TiTa2Nb6 in P-31m; DFT (r2SCAN); electronic DOS in a window of about ±0.2 eV centered on the Fermi energy: 1.350 states/eV per atom
Al1 Au1 Cu2 in P21/m; DFT (r2SCAN); electronic DOS in a window of about ±0.2 eV centered on the Fermi energy: 0.257 states/eV per atom; total energy with respect to the P4/mmm structure: 25.49 meV/atom
Co3 Ga3 Mo1 Ti1 in P-4m2; TM; electronic DOS in a window of about ±0.2 eV centered on the Fermi energy: 0.645 states/eV per atom
Au1 Ca2 Ge2 in C2/m; DFT-PBEsol; electronic DOS in a window of about ±0.2 eV centered on the Fermi energy: 0.296 states/eV per atom